| Formula | Space group | Functional | Result |
|---|---|---|---|
| Rh$_4$ZnMgO$_8$ | F$\bar{4}$3m | PBE | density ρ 6.525 g/cm³; mean nearest-neighbour distance 2.038 Å; unit-cell edge length a 8.620 Å; mean separation ⟨d⟩ between zinc and its 4 closest neighbors 2.029 Å; mean separation ⟨d⟩ between magnesium and its 4 closest neighbors 2.024 Å |
| InAlSc$_4$N$_6$ | C2/m | PBE | density ρ 4.984 g/cm³; mean nearest-neighbour distance 2.194 Å; unit-cell edge length a 16.31 Å; b-axis lattice constant 3.185 Å; length of lattice vector c 5.521 Å; conventional unit cell angle β 109.5 degrees |
| Si$_8$Ge$_7$C | F$\bar{4}$3m | PBEsol | density ρ 3.947 g/cm³; mean nearest-neighbour distance 2.254 Å; unit-cell edge length a 10.78 Å; mean separation ⟨d⟩ between carbon and its 4 closest neighbors 2.067 Å; mean separation ⟨d⟩ between germanium and its 4 closest neighbors 2.379 Å |
| CdZnLi$_2$P$_2$ | P$\bar{4}$m2 | PBE | density ρ 4.014 g/cm³; mean nearest-neighbour distance 2.554 Å; mean separation ⟨d⟩ between zinc and its 4 closest neighbors 2.512 Å; mean separation ⟨d⟩ between cadmium and its 4 closest neighbors 2.638 Å |
| Pb4HfZrSn2O12 | Amm2 | PBE | density ρ 8.749 g/cm³; mean nearest-neighbour distance 2.150 Å; unit-cell edge length a 8.256 Å; b-axis lattice constant 8.309 Å; length of lattice vector c 8.455 Å; mean separation ⟨d⟩ between zirconium and its 6 closest neighbors 2.110 Å |
| InGaSbP | I212121 | PBEsol | density ρ 5.256 g/cm³; mean nearest-neighbour distance 2.498 Å; unit-cell edge length a 5.964 Å; b-axis lattice constant 5.987 Å; length of lattice vector c 11.94 Å; mean separation ⟨d⟩ between antimony and its 4 closest neighbors 2.719 Å |
| MoCrW$_2$O$_{12}$ | Pmm2 | PBEsol | density ρ 5.393 g/cm³; mean nearest-neighbour distance 1.744 Å; unit-cell edge length a 5.469 Å; b-axis lattice constant 7.221 Å; length of lattice vector c 5.517 Å; mean separation ⟨d⟩ between molybdenum and its 4 closest neighbors 1.778 Å |
| Zr3Si3N8 | R-3m | PBE | density ρ 4.984 g/cm³; mean nearest-neighbour distance 1.910 Å; unit-cell edge length a 6.060 Å; length of lattice vector c 14.77 Å; mean separation ⟨d⟩ between zirconium and its 6 closest neighbors 2.177 Å |